crystal & space group & theory & result \\
\hline
C$_{11}$H$_{9}$Cl$_{2}$N$_{3}$O$_{4}$ & P$\bar{1}$, No. 2 & r2SCAN+rVV10 & electron effective mass m$_{e}$* along the a direction 0.88 mₑ \\
HgCsHF$_{6}$ & Cm, No. 8 & DFT (r2SCAN) & electron effective mass along [001] 2.0 mₑ; electron effective mass m* parallel to the reciprocal axis a* 17 mₑ \\
Mo$_{2}$Sr$_{3}$Ba$_{3}$N$_{8}$ & P2$_{1}$2$_{1}$2$_{1}$, No. 19 & DFT (r2SCAN) & electron effective mass m$_{e}$* along the a direction 0.74 mₑ; electron effective mass m$_{e}$* along the b direction 1.1 mₑ; electron effective mass along [001] 4.6 mₑ \\
GaCu$_{2}$SmSr$_{2}$O$_{7}$ & Ima2, No. 46 & DFT (r2SCAN) & electron effective mass along [001] 0.68 mₑ; electron effective mass m$_{e}$* along the b direction 0.68 mₑ; electron effective mass m$_{e}$* along the a direction 37 mₑ \\
Sr3Y2UN6 & C2/m & DFT (r2SCAN) & electron m* at 8° relative to the a–b plane normal 2.8 mₑ; electron effective mass m$_{e}$* along the b direction 3.2 mₑ; conduction-band effective mass at 8° from the a axis 3.5 mₑ \\
AlBiGeO$_{5}$ & C2/c, No. 15 & DFT (r2SCAN) & electron effective mass along [101] 0.51 mₑ; m$_{e}$* perpendicular to that axis 1.7 mₑ \\
CuAlI2Cl2 & C2 & r2SCAN+rVV10 & electron m* at 5° relative to the a–b plane normal 0.32 mₑ; electron effective mass m$_{e}$* along the b direction 0.41 mₑ; conduction-band effective mass at 5° from the a axis 0.53 mₑ \\
LaAu$_{2}$S$_{4}$O$_{16}$ & C2/m, No. 12 & DFT (r2SCAN) & electron effective mass m$_{e}$* along the b direction 4.8 mₑ; electron effective mass along a direction 8° from [001] 13 mₑ \\
TaRbF$_{6}$ & R$\bar{3}$, No. 148 & DFT (r2SCAN) & effective mass of conduction electrons within the a–b plane 15 mₑ; electron effective mass along [001] 16 mₑ \\
CrY$_{2}$Na$_{3}$O$_{6}$ & C2/m, No. 12 & r2SCAN+U & effective mass of electrons at an angle of 3° to [101] 1.5 mₑ; electron effective mass m$_{e}$* along the b direction 3.8 mₑ; effective mass of electrons at an angle of 2° to [10$\bar{1}$] 7.0 mₑ \\
Ti$_{2}$Mn$_{2}$LaSr$_{3}$O$_{12}$ & P1, No. 1 & r2SCAN+U & effective mass of electrons at an angle of 29° to [1$\bar{1}$$\bar{1}$] 1.9 mₑ; effective mass of electrons at an angle of 19° to [111] 3.8 mₑ; effective mass of electrons at an angle of 25° to [01$\bar{1}$] 14 mₑ \\
ScAgBaSe$_{3}$ & Pnma, No. 62 & r2SCAN+rVV10 & electron effective mass m$_{e}$* along the b direction 0.41 mₑ; electron effective mass m$_{e}$* along the a direction 1.2 mₑ; electron effective mass along [001] 6.1 mₑ \\
MoCd$_{2}$LiF$_{8}$ & Cmmm, No. 65 & r2SCAN+U & electron effective mass along [001] 0.54 mₑ; electron effective mass m$_{e}$* along the b direction 0.59 mₑ; electron effective mass m$_{e}$* along the a direction 0.61 mₑ \\
YbSiN$_{2}$ & P2$_{1}$/c, No. 14 & DFT (r2SCAN) & conduction-band effective mass at 3° from the a axis 0.43 mₑ; electron m* at 3° relative to the a–b plane normal 0.46 mₑ; electron effective mass m$_{e}$* along the b direction 0.48 mₑ \\
MoMg$_{2}$SrN$_{4}$ & Pmn2$_{1}$, No. 31 & DFT (r2SCAN) & electron effective mass along [001] 1.6 mₑ; electron effective mass m$_{e}$* along the a direction 1.9 mₑ; electron effective mass m$_{e}$* along the b direction 11 mₑ \\
C3H7MnNO6 & Pna21 & r2SCAN+U+rVV10 & electron effective mass m$_{e}$* along the b direction 6.0 mₑ; electron effective mass along [001] 6.9 mₑ; electron effective mass m$_{e}$* along the a direction 8.7 mₑ \\
Sr$_{11}$Ge$_{4}$N$_{6}$ & P4/nbm, No. 125 & DFT (r2SCAN) & effective mass of conduction electrons within the a–b plane 2.1 mₑ; electron effective mass along [001] 3.6 mₑ \\
O3-RhNaO$_{2}$ & R$\bar{3}$m, No. 166 & DFT (r2SCAN) & effective mass of conduction electrons within the a–b plane 0.87 mₑ; electron effective mass along [001] 1.2 mₑ \\
YLaO$_{3}$ & P2$_{1}$/m, No. 11 & DFT (r2SCAN) & conduction-band effective mass at 14° from the a axis 0.63 mₑ; electron effective mass m$_{e}$* along the b direction 0.66 mₑ; electron m* at 14° relative to the a–b plane normal 0.74 mₑ \\
Ra2UO4 & Pbam & r2SCAN+U & electron effective mass along [001] 0.31 mₑ; electron effective mass m$_{e}$* along the b direction 0.68 mₑ; electron effective mass m$_{e}$* along the a direction 0.79 mₑ \\
PaBrCl4 & Pnnm & r2SCAN+rVV10 & electron effective mass along [001] 34 mₑ \\
NpScLi$_{2}$Se$_{4}$ & P2/m, No. 10 & DFT (r2SCAN) & electron effective mass m$_{e}$* along the b direction 0.31 mₑ; electron m* at 4° relative to the a–b plane normal 0.54 mₑ; conduction-band effective mass at 4° from the a axis 0.91 mₑ \\
C$_{30}$H$_{32}$N$_{2}$ & P$\bar{1}$, No. 2 & r2SCAN+rVV10 & effective mass of electrons at an angle of 12° to [1$\bar{1}$$\bar{1}$] 2.1 mₑ; effective mass of electrons at an angle of 10° to [1$\bar{1}$1] 6.5 mₑ; conduction-band effective mass at 14° from the a axis 16 mₑ \\
Cs4Pu3Si4O17 & C2/m & DFT (r2SCAN) & electron effective mass along [001] 0.40 mₑ \\
Cs$_{5}$IF$_{4}$ & C2/m, No. 12 & r2SCAN+rVV10 & effective mass of conduction electrons along a direction inclined 3° to the reciprocal lattice vector a* 0.41 mₑ; electron effective mass m$_{e}$* along the b direction 0.50 mₑ; electron effective mass along a direction 3° from [001] 0.52 mₑ \\
PtNaCsH$_{6}$ & P312, No. 149 & DFT (r2SCAN) & effective mass of conduction electrons within the a–b plane 1.8 mₑ; electron effective mass along [001] 0.93 mₑ \\
KPbMoF6 & P-31c & r2SCAN+U & effective mass of conduction electrons within the a–b plane 6.2 mₑ; electron effective mass along [001] 2.1 mₑ \\
GaPbBrCl$_{4}$ & C2/m, No. 12 & r2SCAN+rVV10 & electron effective mass m$_{e}$* along the b direction 0.31 mₑ; effective mass of electrons at an angle of 15° to [101] 2.3 mₑ; effective mass of electrons at an angle of 4° to [10$\bar{1}$] 4.4 mₑ \\
Mg$_{2}$TeS & I$\bar{4}$2d, No. 122 & r2SCAN+rVV10 & effective mass of conduction electrons within the a–b plane 0.26 mₑ; electron effective mass along [001] 0.26 mₑ \\
Ra$_2$AcRuO$_6$ & R-3, rhombohedral & DFT (r2SCAN) & effective mass of conduction electrons within the a–b plane 1.2 mₑ; electron effective mass along [001] 1.1 mₑ \\
InCuSb$_{2}$S$_{5}$ & Cmc2$_{1}$, No. 36 & DFT (r2SCAN) & electron effective mass m$_{e}$* along the a direction 0.16 mₑ; electron effective mass m$_{e}$* along the b direction 0.48 mₑ; electron effective mass along [001] 0.63 mₑ \\
NpRh$_{2}$Na$_{3}$S$_{6}$ & C2/m, No. 12 & DFT (r2SCAN) & electron effective mass m$_{e}$* along the b direction 1.1 mₑ; conduction-band effective mass at 8° from the a axis 1.2 mₑ; electron m* at 8° relative to the a–b plane normal 1.8 mₑ \\